Within r2SCAN+D3(BJ), the Ag_{Mg} defect in MgHgSi₂P₄ [I-4, #82] (site fraction 1/8) is found to have a net spin magnetization integrated over the cell of 0.965 μ_B and a max. atomic spin moment m_s of 0.120 μ_B.

A vanadium dopant on an arsenic site (6-fold site) in monoclinic arsenic telluride (site fraction 1/12) was studied in DSH, where its net spin magnetization integrated over the cell equals 2 μ_B and its max. atomic spin moment m_s equals 2.108 μ_B.